First-principles data

Si: the Si(001) surface with 1 O, 1 Si and 1 H added, structure fd48ff by r2SCAN meta-GGA => E − E_start -2.04 eV
HfO2: monoclinic HfO2 with 2 Al and 2 H added, and 2 Hf and 1 O removed, in charge state +2, structure fd29f0 by PBEsol => E − E_start 0.21 eV
GaN: the GaN(10−10) surface with 1 Mg and 1 O added, structure 585f33 by PBEsol => E − E_start 0.16 eV
Ge: germanium with 2 C and 1 N added, and 4 Ge removed, in charge state −1, structure fd7cac by r2SCAN meta-GGA => E − E_start -0.63 eV
Al2O3: α-Al2O3 with 1 O and 4 H added, in charge state +2, structure 5a8e58 by PBEsol => E − E_start -1.53 eV
InAs: the InAs(110) surface with 1 O and 2 S added, structure 58aa18 by PBEsol => E − E_start -0.92 eV
ZrO2: monoclinic ZrO2 with 1 N, 1 Ti and 1 H added, and 1 Zr removed, in charge state −2, structure ff30d3 by PBEsol => E − E_start -2.07 eV
InSe: monolayer InSe with 2 O added and 1 Se removed, structure c21247 by PBEsol => E − E_start 0.18 eV
Ru: the Ru(0001) surface with 1 O, 2 Ru and 1 H added, structure dc8448 by r2SCAN meta-GGA => E − E_start -0.96 eV
Cu: the Cu(100) surface with 1 Cu and 2 Si added, structure 2d43f1 by r2SCAN meta-GGA => E − E_start -0.87 eV
SiC: 4H-SiC with 1 Al and 2 C added, and 2 Si removed, in charge state −1, structure f876f6 by PBEsol => E − E_start 0.70 eV
SiO2: α-quartz with 2 O added, structure 66b736 by PBEsol => E − E_start -2.28 eV
MoS2: monolayer MoS2 with 1 Ni and 3 O added, structure 9f0165 by r2SCAN meta-GGA => E − E_start -4.80 eV